We ran rev-vdW-DF2 on an adlayer of tmeda on Ni/Si-terminated NiSi(111) (1.16 nm² cell, tmeda: tetramethylethylenediamine) and found that its work function at a coverage of 0.9 per nm² is 3.00 eV, its average Bader charge per adsorbate at a coverage of 0.9 nm⁻² is -0.02 e, its work function at a coverage of 1.7 per nm² is 2.88 eV, its average Bader charge per adsorbate at a coverage of 1.7 nm⁻² is -0.06 e, its work function at a coverage of 2.6 per nm² is 2.14 eV and its average Bader charge per adsorbate at a coverage of 2.6 nm⁻² is -0.06 e.
We ran r²SCAN on HSE06 geometries on the aluminum-hydrogen pair (Al_Hf–H_i) in monoclinic hafnium dioxide (charge +1, spin 1/2, about C1 symmetry, nucleus: Hf with 7 O at 2.03 to 2.20 Å, 2.2 Å from the atom with the most spin) (remark: a lower, rearranged state exists; the isotropic part lacks core polarization) and found that its isotropic hyperfine coupling constant of ¹⁷⁷Hf is -15.3 MHz and its dipolar ¹⁷⁷Hf hyperfine coupling constant T (A∥ = a_iso + 2T) is -0.66 MHz.
We ran HSE06 on r²SCAN geometries on a Ga atom (neighbours O at 1.83, 1.84 and 1.89 Å; nearest metal Ga at 3.02 Å; 1.77 Å from the defect) with the most spin in its sphere at an O vacancy (charge +1; the missing O was bonded to 3 Ga; nearest metals Ga at 1.8 Å, Ga at 2.5 Å, Ga at 2.7 Å, In at 3.0 Å and Ga at 3.3 Å) in amorphous indium-gallium oxide (1:1 In:Ga) (remark: not checked against measurements; a learned potential made the glass; it may ionize in a larger cell; this method's Ga and In couplings were 30 to 70% too small in two measured radicals; the isotropic part lacks core polarization; this form is never the stable one in HSE06) and found that its isotropic ⁶⁹Ga hyperfine interaction A_iso is 2289 MHz, its principal hyperfine parameter A_ii(⁶⁹Ga), smallest by absolute value is 2223 MHz, its intermediate-magnitude principal component of the gallium-69 hyperfine interaction is 2224 MHz and its largest-magnitude principal component of the gallium-69 hyperfine interaction is 2421 MHz.
When one impact of a neutral 25 eV H atom on rearranged form of amorphous SiO2 with F (incident along the normal, aimed at a point 0.1 Å from the highest Si atom, on a line that passes 0.89 Å from F 0.8 Å above the top and 0.10 Å from Si 0.4 Å below the top, slab at 0 K, depths below the host's highest atom, negative above it) is calculated with r²SCAN molecular dynamics (remark: one trajectory, not a mean; a learned potential made the glass), the depth of the projectile at t = 5.6 fs is -0.27 Å, the depth of the projectile at t = 6.4 fs is -0.35 Å, the depth of the projectile at t = 7.4 fs is -0.64 Å, the depth of the projectile at t = 8.4 fs is -0.94 Å, the depth of the projectile at t = 9.3 fs is -1.23 Å and the depth of the projectile at t = 10.3 fs is -1.53 Å.
When Zr on Al's site next to interstitial H in α-Al2O3 (R-3c) (charge -2, C3 symmetry) is calculated with RPBE at r²SCAN's lattice, the length of the defect's H-Al bond is 1.632 Å.
We ran HSE on substitutional aluminum on the zirconium site (Al_Zr) in monoclinic zirconium oxide (overall spin moment 2 μB when the defect charge is +1, 1 μB when it is 0) (remark: the same atoms are lower as another defect; such values missed their lab check) and found that its effective phonon energy at charge +1, +1/0 configuration coordinate is 35 meV, its E(q = 0, R_eq of q = +1) − E(q = 0, R_eq of q = 0) is 1.17 eV, its mean number of phonons emitted (Huang–Rhys factor) on relaxing in charge state 0 from the charge +1 geometry is 26, its effective phonon energy at charge 0, +1/0 configuration coordinate is 39 meV and its PL FWHM (0 K, electron capture, initial charge +1) is 0.53 eV.
When InAs (F-43m) at a substitutional Si doping level of 2.8×10²⁰ cm⁻³ (As-site dopant fraction x = 1.56%) (regular array of uncharged dopant atoms, r2SCAN+rVV10-optimized cell of the undoped host, spin-orbit effects omitted) is calculated with r²SCAN (remark: the same calculation in HSE06 missed its lab check), the Burstein–Moss shift ΔE_BM (undoped host, rigid bands, same hole concentration) is 0.247 eV, the optical hole mass with E_F shifted rigidly in the undoped host bands to give the same hole count is 0.468 m_0 and the unscreened plasma energy E_p for an equal density of holes in the frozen band structure of the undoped crystal is 0.904 eV.
When the recoil ejection of NH2 from the surface of Si(100)-(2×1), with one NH2 and one H on each dimer, and every NH2 on the same side of the row (recoil: 4.814 eV to whole NH2, direction: outward normal, surface attachment: 1 N-Si bond, depth of group's N below highest atom: 0.61 Å, cell: 1.18 nm², temperature: 0 K, one trajectory) is calculated with r²SCAN molecular dynamics, the max. NH2 restoring force is 3.51 eV/Å, the increase in NH2 height at maximum force F_max is 0.530 Å, the polar ejection angle θ of NH2 at the moment of escape is 22 degrees, the lateral kinetic energy of NH2 as it clears the surface is 0.07 eV, the rovibrational kinetic energy of NH2 as it clears the surface is 0.06 eV and the instantaneous kinetic energy of the substrate atoms as the NH2 breaks clear is 0.25 eV.